Simulation summary

hexagonal close-packed magnesium metal, (11-20) plane strained biaxially by -3.6% / MEAM (force field) / strain energy: 13.07 meV atom⁻¹ / avg. in-plane stress (+ = tension): -2.506 GPa
ordered InSe0.5S0.5, two-dimensional structure, uniaxially strained by +1.2% along a shortest lattice vector / CHGNet 0.3.0 (machine-learned potential) / strain energy: 0.301 meV atom⁻¹ / uniaxial stress (tension positive): 0.227 N/m
cubic cesium lead tribromide (Pm-3m), ε = +3% along [110], all other strain components zero / PET-OMAD-S (machine-learned potential) / strain energy: 3.339 meV atom⁻¹ / σ (uniaxial, tension positive): 0.866 GPa
Bi5SbTe9, two-dimensional structure, in-plane strain: +0.5%, biaxial / MACE-MPA-0 (machine-learned potential) / strain energy: 0.346 meV atom⁻¹ / mean in-plane 2D stress (positive = tensile): 0.324 N/m
CuAu-ordered GaSb0.5As0.5 (P-4m2), (110) plane strained biaxially by -0.8% / MACE-MPA-0 (machine-learned potential) / strain energy: 0.745 meV atom⁻¹ / avg. in-plane stress (+ = tension): -0.566 GPa
Al3PAsSb (Cm), (001) plane strained biaxially by +4.5% / SevenNet-l3i5 (machine-learned potential) / strain energy: 29.60 meV atom⁻¹ / avg. in-plane stress (+ = tension): 4.126 GPa
delta-molybdenum mononitride (P6_3mc), (0001) plane strained biaxially by -2.4% / SevenNet-l3i5 (machine-learned potential) / strain energy: 17.63 meV atom⁻¹ / avg. in-plane stress (+ = tension): -12.40 GPa
α-zirconium (P6_3/mmc), -1% strain applied along the [11-20] axis / PET-OMat-S (machine-learned potential) / strain energy: 0.587 meV atom⁻¹ / σ (uniaxial, tension positive): -0.720 GPa